Computed values

At the r2SCAN level, V3Pd5 intermetallic in Cmmm, orthorhombic shows a formation energy of -0.25 eV/atom. According to r2SCAN, the strontium ruthenium fluoride SrRuF6 in P-1, triclinic has a net spin moment of 0.25 Bohr magnetons per atom. According to r2SCAN+U, NpLiClF4 in C2/m, monoclinic has a mean atomic volume of 17.1 Å^3/atom. According to r2SCAN+rVV10 shifted to the HSE06 gap, C4H17B11 in P21/m, monoclinic has a refractive index for 589 nm light polarised at an angle of 5° to the a-axis of 1.80, a real part of the refractive index for E ∥ b at 589 nm of 1.84 and a refractive index at 589 nm approximately along c* of 1.88. At the r2SCAN level, Sc5HfNi6 intermetallic in Immm, orthorhombic shows an interband part of Im ε(ω) at a photon energy of 0.5 eV of 15, an interband part of Im ε(ω) at a photon energy of 0.75 eV of 14, an interband part of Im ε(ω) at a photon energy of 1 eV of 15, an interband part of Im ε(ω) at a photon energy of 1.25 eV of 9.5, an interband part of Im ε(ω) at a photon energy of 1.5 eV of 7.2 and an interband part of Im ε(ω) at a photon energy of 2 eV of 7.1. At the r2SCAN level, Sr2YPd4Sn3 intermetallic in P-4m2, tetragonal shows a resistivity × MFP, worst axis of 59.5 ×10⁻¹⁶ Ω m². According to r2SCAN, Sc4Zr3TaN8 in R-3m has an interband part of Im ε(ω) at a photon energy of 3 eV of 2.0 and an interband part of Im ε(ω) at a photon energy of 5 eV of 5.2. According to r2SCAN+rVV10, the scandium titanium telluride Sc2TiTe4 in C2/m, monoclinic has an absolute value of the nuclear quadrupole coupling constant of titanium of 25.6 MHz and a position of the highest-frequency peak in the titanium NQR spectrum of 5.48 MHz. At the r2SCAN level, VMnAl intermetallic in I4mm, tetragonal shows a mean atomic volume of 13.9 Å^3/atom. According to r2SCAN+rVV10 shifted to the HSE06 gap, the rubidium scandium neptunium sulfide Rb3Sc3NpS8 in R-3m, rhombohedral has an E_onset (direct absorption, α = 1/μm) of 3.43 eV, a computed absorption edge offset above Eg of 0.61 eV, an E_onset (direct absorption, α = 10/μm) of 4.15 eV, an α at 589 nm (direct transitions only) of 0.00 per μm and an ideal solar cell efficiency for a 0.5 μm thick absorber with direct absorption only of 1.5 %. According to r2SCAN+U, the sodium nickel chromium fluoride Na2NiCrF7 in Imma, orthorhombic has an absolute value of the nuclear quadrupole coupling constant of chromium of 5.62 MHz and a position of the highest-frequency peak in the chromium NQR spectrum of 2.86 MHz. According to r2SCAN, Al2Ga3P3S3 in Pmm2, orthorhombic has a stiffness coefficient c11 of 145 GPa, a stiffness coefficient c12 of 13.3 GPa, a stiffness coefficient c13 of 39.8 GPa, a stiffness coefficient c22 of 123 GPa, a stiffness coefficient c23 of 36.1 GPa and a stiffness coefficient c33 of 91.5 GPa. According to r2SCAN, PtAu6Zn10 intermetallic in P-31m, trigonal has a reflectivity for light of wavelength 450 nm of 68 %, a reflectivity for light of wavelength 550 nm of 72 %, a reflectivity for light of wavelength 633 nm of 75 % and a reflectivity for light of wavelength 650 nm of 75 %. At the r2SCAN+U level, the rubidium calcium neptunium bromide RbCa2NpBr8 in P2/m, monoclinic shows a volume magnetization μ0M of 0.11 T. According to HSE06, C24H30B2N2O2 in P-1 has a computed band-gap energy of 2.41 eV. According to r2SCAN, La2PdAl7 intermetallic in I41md, tetragonal has a shear elastic modulus of 49.5 GPa, an E of 124 GPa, a Poisson ratio (ν) of 0.25, a volumetric mass density of 4.59 g/cm3, a bulk modulus under hydrostatic loading of 81.3 GPa and an AU of 0.32.